gaseous GaF3(CO), name: carbonyltrifluorogallium by ωB97M-V//ωB97X-D3(BJ) => weight of C-centered 2p orbitals in the relaxed anion's excess-electron orbital 52 %, weight of O-centered 2p orbitals in the relaxed anion's excess-electron orbital 26 %, weight of F-centered 2p orbitals in the relaxed anion's excess-electron orbital 7 %, weight of Ga-centered 4s orbitals in the relaxed anion's excess-electron orbital 6 %, fraction of the relaxed anion's excess-electron orbital outside the occupied free-atom shells 6 %, excess-electron orbital RMS radius (optimised anion) 1.6 Å
oxygen vacancy (V_O) close to the interface between amorphous Al₂O₃ and amorphous SiO₂, 1.2 Å into the amorphous Al2O3 from interface 1, total charge 0, reaction: the O vacancy + H2 → 2 H on its cations by r2SCAN (remark: one path at one site in one model; not checked against measurements) => forward activation energy 0.25 eV, ETS − EFS 2.70 eV, energy of reaction (final minus initial state) -2.45 eV
fluorinated bixbyite Y2O3(111), with 3.1 F per nm², reaction Y* + F* + CH4(g) → Y(CH3)* + HF(g) at a top Y atom (originally bonded to 3 O and 3 F), 1.94 nm² cell by r²SCAN+rVV10 (remark: not checked against measurements) => energy change on ligand uptake 3.06 eV
C (Fd3̄m), I_C, charge state +1, free-carrier scattering neglected, defect concentration 1 × 10²⁰ cm⁻³ by HSE06 (partly with r²SCAN force constants) + T-matrix and Boltzmann transport (remark: the same calculation in r2SCAN missed its lab check on dopants that give free carriers; from a small supercell, whose images affect the defect strongly; the force constants are rough) => mean phonon-defect scattering rate at 4 THz (mass perturbation only) 7.0 ns⁻¹, mean phonon-defect scattering rate at 6 THz (mass perturbation only) 140 ns⁻¹, mean phonon-defect scattering rate at 8 THz (mass perturbation only) 900 ns⁻¹, mean phonon-defect scattering rate at 12 THz (mass perturbation only) 100 ns⁻¹, mean phonon-defect scattering rate at 16 THz (mass perturbation only) 60 ns⁻¹, mean phonon-defect scattering rate at 24 THz (mass perturbation only) 75 ns⁻¹